Simulation summary

At the SevenNet-l3i5+D3(BJ) (machine-learned potential) level, Al2SeS [R3m, No. 160] shows a lowest optical-branch frequency at the BZ center (negative for an imaginary mode) of 58.63 cm^-1.
At the r2SCAN level, Sn4SSe3 [P4/mmm, No. 123] shows a crystallographic density Dx of 5.831 g/cm³, a mean nearest-neighbor separation of 2.952 Å, a lattice parameter along the a axis of 4.210 Å, a unit cell dimension c of 11.95 Å and a Sn-site bond length averaged over the 6 nearest neighbours of 2.981 Å.